Computed values

compound, case, theory, remark, result
"180° polarization domain wall on the (100) plane of orthorhombic ZrO2 (space group No. 29, Pca2_1)", "with the tetragonal pattern kept and the polar layers shifted by half a cell, strained across the polar axis by 0% along a and -1.5% along b", r2SCAN, not checked against measurements, "domain wall formation energy per unit area 382.8 mJ/m²; barrier for the whole wall to move one step, with oxygen staying in its cation tetrahedron 7.5 mJ/m²; change in polarization across the wall, with oxygen staying in its cation tetrahedron 109.1 μC/cm2"
amorphous indium gallium zinc oxide with an atomic ratio of In:Ga:Zn = 10:1:1, "In atom (bonded to 6 O; 3.98 Å from the defect) at interstitial H (charge -1; as a hydroxyl; nearest metals In at 2.6 Å, In at 2.6 Å, In at 2.8 Å, In at 2.9 Å and In at 3.0 Å)", r2SCAN, "not checked against measurements; a learned potential made the glass; it may ionize in a larger cell; metals trap two of the electrons, and in HSE06 such forms are almost never as stable as charge +1; includes a lasting rearrangement of the glass; without the cell's charged background, about 0.2 eV higher per unit of positive charge; with the core hole its sign may differ", initial-state indium 1s core-electron binding energy minus its mean value in the film without defects -0.60 eV; initial-state In 1s core-level binding energy shift relative to the same atom in the defect-free structure -0.14 eV
gaseous [B(OH)3]2, -, PBE0-D3(BJ), -, dipole moment μ 0.00 D; HOMO level -9.21 eV; calculated frontier orbital energy gap 8.76 eV; zero-point energy (ZPE) 265.8 kJ/mol; standard molar entropy at 298 K 396 J/(mol K); ω of the strongest IR band (harmonic) 3633 cm-1
zinc-blende GeSi, "Be_Si defect, with the pure elements as reservoirs", r2SCAN with HSE06 band edges, not checked against measurements, midgap formation energy 1.01 eV; stable charge state q at midgap EF -2 e